Simulation summary

## tetragonal Co₄B₂H (space group No. 121)
DFT-r2SCAN results
E_form: -0.06 eV per atom

## monoclinic BiMnO₃ (bismuth manganite) (space group No. 14), transition: Curie
r2SCAN+U fit to orders results
mean-field estimate of the Curie point from Jij fitted to spin-configuration energies: 605 K
Curie–Weiss temperature ΘCW from exchange parameters fitted to magnetic orderings: 534 K
spin-wave bandwidth (total-energy mapping method): 167 meV
spin stiffness D (fit to magnetic orderings): 190 meV Å²
experiment: BiMnO3 (monoclinic distorted perovskite): Curie-Weiss temperature = 130 K (magnetic susceptibility)

## orthorhombic Fe₄CrLu₂Ca₃C₁₀ (space group No. 38), element: C
r2SCAN, initial state alone results
mean initial-state EB(C 1s): 284.02 eV
largest initial-state C 1s core-level shift between any two sites: 0.37 eV

## hexagonal La₃NiAlSe₇ (lanthanum nickel aluminum selenide) (space group No. 173)
DFT-r2SCAN results
E_form: -1.76 eV per atom

## hexagonal Cd₂BeO₃ (cadmium beryllium oxide) (space group No. 193)
DFT-r2SCAN results
density: 6.73 g cm⁻³
signed distance to the hull of all other phases (positive above): 150 meV/atom
E_coh: 4.09 eV per atom

## GaTi2SiN5 (space group I41/amd)
DFT-r2SCAN results
mean atomic volume: 10.3 Å³ per atom

## tetragonal VTaBaNaO₆ (space group No. 129)
DFT-r2SCAN results
density: 6.64 g cm⁻³
signed distance to the hull of all other phases (positive above): 78 meV/atom
E_coh: 6.18 eV per atom

## rhombohedral intermetallic Ti₃MoFe₈ (space group No. 160), (112̄0) slab
DFT-r2SCAN results
E_surf: 2.61 J/m^2

## orthorhombic intermetallic BaTaAg (space group No. 65)
DFT-r2SCAN results
magnetic moment per atom: 0.00 Bohr magnetons per atom

## GeO2 (space group Pa-3)
DFT-r2SCAN results
density: 6.72 g cm⁻³
signed distance to the hull of all other phases (positive above): 238 meV/atom
E_coh: 4.77 eV per atom
experiment: GeO2 (phase not stated): density = 4.228 g/cm³ (298 K), cohesive energy = 5.01 eV per atom (heats of formation)

## monoclinic MoMn₃AlAs₄ (molybdenum manganese aluminum arsenide) (space group No. 11)
r2SCAN+rVV10 results
density: 6.27 g cm⁻³
signed distance to the hull of all other phases (positive above): 145 meV/atom
E_coh: 3.91 eV per atom
DOS at the Fermi level: 0.38 per eV per atom

## Os3IrB4 (space group P-6m2)
DFT-r2SCAN results
shear modulus μ: 188.4 GPa
Young's modulus (Y): 482 GPa